DFT results

r2SCAN, of the electrons alone run on NaLaO2 (P4/nmm) finished: RI = 1.754, birefringence Δn = 0.050
r2SCAN+rVV10 run on ThTe2 (Pnma) finished: volume per atom = 31.5 A^3/atom
r2SCAN+rVV10 run on 2H-TaTe2 finished: minimum principal-axis plasma energy ħω_p,min = 1.61 eV, integrated solar absorptance A_sol of an optically flat surface = 66 %, negative of the ratio of the real to the imaginary part of the permittivity at 633 nm = 0.00, spectral reflectance at 633 nm = 32 %
a learned potential, on a structure that the potential relaxed and DFT didn't run on KCaNbS4 (Pnma) finished: volume of the MLFF-optimized structure without DFT optimization = 28.46 A^3/atom, formation energy from a machine-learning potential on its own relaxed structure without DFT relaxation = -1.487 eV atom⁻¹, ΔE_MLIP vs. competing phases (MLIP-relaxed, not DFT-relaxed) = 111 meV/atom
r2SCAN+D4 run on Ge2Sb2Te5 (Cm) finished: calculated Kane energy EP of the lowest direct interband transition = 1.36 eV, calculated offset of the absorption edge above Eg = 0.15 eV
r2SCAN, of the electrons alone run on LiCdVO4 (Cmcm) finished: RI = 1.954, birefringence Δn = 0.072
r2SCAN+rVV10 run on YTl2O (P4/nmm) finished: maximum directional plasma frequency ωp,max = 6.91 eV, plasma frequency anisotropy (ωp,max − ωp,min) = 5.85 eV
r²SCAN run on NaLiZnO2 (C2/m) finished: volume per atom = 11.5 A^3/atom